{"formula": "baddeleyite-type HfO₂", "case": "zirconium-nitrogen pair (ZrHf–NO), charge +2, spin 1/2, on the O site with 3 Hf at a mean 2.08 Å, about C1 symmetry, nucleus: Hf with 7 O at 2.06 to 2.28 Å, 3.09 Å from the atom with the most spin", "xc": "r2SCAN on HSE06 geometries", "net spin on the atom (in its Voronoi cell) [electrons]": 0.006}
{"formula": "CHCCHCHCCH/Rh(100)", "xc": "rev-vdW-DF2", "remark": "this method missed its lab check", "adsorption energy (negative if bound) [eV]": -6.66, "formation energy (against CH4(g) and H2(g)) [eV]": 4.75}
{"formula": "V_Se with an added N in the near-interface region of amorphous Al₂O₃ on a WSe₂ monolayer", "case": "1.6 Å inside the WSe₂ monolayer, measured from interface 1", "xc": "HISS", "remark": "one site in one model; shallow levels aren't counted; includes a wider rearrangement of the stack", "stable charge with the Fermi level at the VBM of monolayer WSe2 [e]": 0.00, "stable charge with the Fermi level at the CBM of monolayer WSe2 [e]": -1}
{"formula": "ring-opening step cyclo[C(CH₂CH₃)(O)CHCCCH]* -> CH₃CH₂C(O)CHCCCH* on the Ir(100) surface", "xc": "harmonic transition-state theory on RPBE//rev-vdW-DF2", "log10 of the forward rate constant in s⁻¹ (200 °C)": 5.2, "log10 of the forward rate constant in s⁻¹ (300 °C)": 6.7, "log10 of the forward rate constant in s⁻¹ (400 °C)": 7.8, "log10 of the backward rate constant in s⁻¹ (300 °C)": 2.6}
{"formula": "near-interface O interstitial in the o-Hf₀.₅Zr₀.₅O₂(100)/a-Al₂O₃ stack", "case": "4.4 Å into the amorphous Al2O3 from interface 1, bonded to 3 Al at charge 0, bonded to 3 Al at charge -2, Fermi level at the VBM of orthorhombic Hf0.5Zr0.5O2, against O2 molecules", "xc": "HISS", "remark": "one site in one model; a charge may be bound only by the small cell; its depth differs with its charge; not checked against measurements", "formation energy (charge -1) [eV]": 4.34}
{"formula": "sapphire (Al₂O₃)", "case": "beryllium substituting for aluminum (BeAl), charge +1, spin 1, about C1 symmetry, nucleus: O with 3 Al at 1.89 to 1.98 Å, with the most spin, mean of 2 alike", "xc": "HSE06 hybrid DFT", "principal ¹⁷O hyperfine value (smallest in size) [MHz]": 33.0, "principal ¹⁷O hyperfine value (middle in size) [MHz]": 34.7, "principal ¹⁷O hyperfine value (largest in size) [MHz]": -146, "core-polarization part of the isotropic ¹⁷O hyperfine coupling [MHz]": 50.8}
{"formula": "4H-SiC", "case": "calcium substituting for carbon (CaC), 4H crystal, +2 charged defects at 1E20 cm^-3, Ca relaxes away from the C h-site, no scattering by free electrons or holes", "xc": "HSE06 (partly with r2SCAN force constants) + T-matrix and Boltzmann transport", "remark": "the same calculation in r2SCAN missed its lab check on dopants that give free carriers; the defect's scattering is probably a little low; may not be converged in the phonon mesh; rough, as its electronic state depends on the k-points", "lattice thermal conductivity at 300 K (perpendicular to c) [W/(m K)]": 153, "lattice thermal conductivity at 300 K (along c) [W/(m K)]": 138}
{"formula": "In2O3 (Ia-3) with Ge on 1.56% of the In sites (4.8×10²⁰ cm⁻³)", "case": "periodic array of neutral dopants, site beside 6 O, at the undoped r2SCAN lattice, site symmetry -3, no spin-orbit coupling", "xc": "TASK on r2SCAN geometries", "remark": "not checked against measurements; another form is close in energy, and other methods may prefer it", "dopant scattering potential for electrons (rms matrix element times cell volume, between states 0.54 Å⁻¹ apart and 0.99 eV from the band edge) [eV Å³]": 54}
{"formula": "O vacancy with added 2 H near the interface of SiO2 on Si(001) (model 2)", "case": "0.8 Å deep in Si, measured from interface 1", "xc": "r2SCAN meta-GGA", "remark": "one site in one model; not checked against measurements", "binding energy (positive if bound) relative to 2 free H atoms (charge 0 before and after) [eV]": 4.64, "binding energy (positive if bound) relative to 2 free H atoms (Fermi level at the VBM of Si) [eV]": 4.64, "binding energy (positive if bound) relative to 2 free H atoms (Fermi level at mid-gap of Si) [eV]": 4.64, "binding energy (positive if bound) relative to 2 free H atoms (Fermi level at the CBM of Si) [eV]": 4.64}
{"formula": "solid Y(bipy)(C6H9O2)3 (C6H9O2 has SMILES CCC(=O)C=C(C)[O-])", "case": "molecular crystal, space group P21/c, Z = 4 in the primitive cell, hypothetical structure based on the Er analogue", "xc": "r2SCAN-D4//rev-vdW-DF2", "remark": "the same calculation in rev-vdW-DF2 missed its lab check on differences between like compounds", "static sublimation energy (no vibrations) [kJ/mol]": 199.9, "sublimation enthalpy at 298 K (estimated as the static energy minus 2RT) [kJ/mol]": 195.0, "D4 dispersion part of the static sublimation energy [kJ/mol]": 116.0}
{"formula": "beta-Si₃N₄", "sg": "P6₃/m", "case": "titanium-silicon pair (TiSi–SiN), q = +2, S = 3/2, 3-fold coordinated N site with a mean Si–N distance of 1.74 Å, approximate Cs symmetry", "xc": "DD-PBE0 on HSE06 geometries", "remark": "the ground state is unsure", "net spin on all the N atoms [electrons]": 0.35, "net spin on all the Si atoms [electrons]": 0.49, "net spin on all the Ti atoms [electrons]": 2.16}
{"formula": "HfZrO₄", "sg": "Pc", "case": "oxygen interstitial (Oᵢ), M_tot = 1 μ_B at q = +1, M_tot = 0 μ_B at q = 0", "xc": "HSE06 hybrid DFT", "remark": "one charge is never the lowest (negative U); such values missed their lab check", "emission width at 0 K (electron capture at charge +1) [eV]": 0.58}
{"formula": "sinoite (Si₂N₂O)", "case": "copper substituting for silicon (CuSi), M_tot = 4 μ_B at q = +1, M_tot = 3 μ_B at q = 0", "xc": "HISS + one-dimensional multiphonon theory with HSE06 coupling", "remark": "from an extrapolated curve; such values missed their lab check badly, and real capture can be far faster", "direct multiphonon capture cross-section at 300 K (hole capture at charge 0) [cm²]": 2.4e-15}
{"formula": "GaAs", "sg": "F4̄3m", "case": "Ti_Ga at the Ga core of the Lomer edge dislocation, Burgers vector 1/2⟨110⟩, line along ⟨110⟩, glide plane (001), core structure: 5/7 ring, one defect per 16.0 Å of line", "xc": "HSE06 on r2SCAN geometries", "remark": "the same calculation in r2SCAN missed its lab check in Si; may be much too strong, as the cell's other dislocations add to the shear; the crystal between the cell's cores is strongly sheared", "binding energy to the dislocation (positive if they attract, Fermi level 0.28 eV above the valence band) [eV]": 0.72, "binding energy to the dislocation (positive if they attract, Fermi level 0.69 eV above the valence band) [eV]": 0.53}
{"formula": "Si₀.₅Ge₀.₅(100)-(2 × 1) with singly H-capped dimer atoms and 0.8 × 10¹⁴ cm⁻² of H replaced by F", "case": "recoil ejection of SiF from the surface, collective outward surface-normal kick of SiF, 2 Si-Si and 1 Si-Ge substrate bonds, Si 1.57 Å below the highest atom, 1.22 nm² cell, 0 K", "xc": "r2SCAN+rVV10 on r2SCAN geometries", "remark": "not checked against measurements", "frozen-atom removal energy (to take neutral SiF far away with every atom frozen) [eV]": 6.43}
{"formula": "gas-phase reaction MoO₂BrF + HF → MoO₂F₂ + HBr", "xc": "r2SCAN-D4//ωB97X-D3(BJ)", "remark": "the same calculation in ωB97M-V missed its lab check on activation energies", "activation enthalpy at 298 K (from separated reactants, singlet path) [kJ/mol]": 25.9}
{"formula": "the reaction MoHCp2* → MoH(Cp)* + (Cp)* on Si-terminated Mo5Si3(110)", "xc": "rev-vdW-DF2", "remark": "the barrier may be far too high, as the path may not begin at the reactant's lowest pose", "Mo-C distance in the transition state (breaking bond) [Å]": 2.89, "magnitude of the transition state's imaginary frequency (rigid slab) [cm-1]": 121, "net Bader charge on the adsorbate in the transition state [e]": -0.81, "zero-point correction to the forward barrier [eV]": -0.02}
{"formula": "reaction Pt(CH3)2(CO)2* → Pt(CH3)2(CO)* + CO* on Si-terminated PtSi(011) (axes b < a < c) precovered with 3.8 N(CH3)2 per nm²", "case": "cell cross-section 1.58 nm^2", "xc": "optB88-vdW//rev-vdW-DF2", "remark": "the same calculation in rev-vdW-DF2 missed its lab check on clean surfaces' barriers", "activation barrier from the adsorbed reactant [eV]": 0.42, "energy of the transition state relative to the gas-phase reactant [eV]": -0.45, "energy of the transition state less that on the clean surface, both relative to the gas [eV]": 0.37}
{"formula": "ZrN", "sg": "Fm-3m", "case": "free-standing 1.07 nm diameter [110] nanowire, 24 atoms per repeat, as Zr12N12", "xc": "r2SCAN meta-GGA", "remark": "magnetic here, unlike the bulk, perhaps spuriously", "density of states at the Fermi level [states/(eV atom)]": 0.351}
{"formula": "amorphous In-Zn oxide (In:Zn = 1:1)", "case": "In atom (neighbours O at 2.07, 2.07, 2.07 and 2.13 Å; nearest metal Zn at 3.22 Å; 2.13 Å from the defect) at an O vacancy (charge +2; the missing O was bonded to 2 In and 2 Zn; nearest metals In at 2.1 Å, In at 2.2 Å, Zn at 2.4 Å, Zn at 2.7 Å and Zn at 3.3 Å)", "xc": "LAK on r2SCAN geometries", "remark": "such values missed their lab check, which had only other elements; a learned potential made the glass", "quadrupole coupling C_Q of ¹¹⁵In [MHz]": -261, "field-gradient asymmetry η": 0.81}
{"formula": "Mo", "sg": "Im3̄m", "case": "pair of substitutional Al and Ti atoms on the Mo sublattice, 108-site supercell, r = 2.77 Å, lattice-site spacing 2.73 Å, no neighbours of the host in common", "xc": "r2SCAN meta-GGA", "change in the relaxation volume on pairing [Å³]": 0.3, "largest displacement of a host atom [Å]": 0.04, "Bader charge of Al [e]": 0.91, "shortest Al-Mo distance [Å]": 2.76, "displacement of Al off the lattice site [Å]": 0.01, "Bader charge of Ti [e]": 1.18}
{"formula": "GaN", "case": "tin-calcium pair (SnGa–CaGa), charge +1, spin 1/2, about C1 symmetry, nucleus: Sn with 4 N at 2.00 to 2.05 Å, part of the defect, 4.9 Å from the atom with the most spin", "xc": "r2SCAN on HSE06 geometries", "net spin on the atom (in its Voronoi cell) [electrons]": 0.000}
{"formula": "diamond-cubic Ge", "sg": "Fd-3m", "case": "As on Ge's site next to C on Ge's site, net spin 0 μB at charge +1 and 1 μB at charge 0", "xc": "HSE06 hybrid DFT", "remark": "a lower electronic state was found; the pair isn't bound at some charges; such barriers missed their lab check, and real ones can be far lower", "classical capture barrier from the configuration-coordinate curves (hole capture at charge 0) [eV]": 0.05}
{"formula": "amorphous Ga-Zn-O with Ga:Zn = 1:2", "case": "O atom (of those within 4 Å) whose 1s level changes most at an O vacancy holding one H (charge -1; with two electrons trapped on metals)", "xc": "LAK ΔSCF on r2SCAN geometries", "remark": "not checked against measurements; a learned potential made the glass; without the cell's charged background, about 0.2 eV higher per unit of positive charge; some sites may ionize in a larger cell; some sites include a lasting rearrangement of the glass; most sites are probably less stable than at charge +1", "core-level O 1s binding-energy shift (relative to its element's mean in the defect-free film, mean over 23 sites) [eV]": -0.36, "core-level O 1s binding-energy shift (relative to its element's mean in the defect-free film, lowest of 23 sites) [eV]": -0.95, "core-level O 1s binding-energy shift (relative to its element's mean in the defect-free film, highest of 23 sites) [eV]": 0.23, "core-level O 1s binding-energy shift (relative to its element's mean in the defect-free film, mean over the 7 sites where it's bonded to 1 Ga and 2 Zn) [eV]": -0.43, "core-level O 1s binding-energy shift (relative to its element's mean in the defect-free film, mean over the 6 sites where it's bonded to 1 Ga and 3 Zn) [eV]": -0.21, "core-level O 1s binding-energy shift (relative to its element's mean in the defect-free film, mean over the 6 sites where it's bonded to 4 Zn) [eV]": -0.42}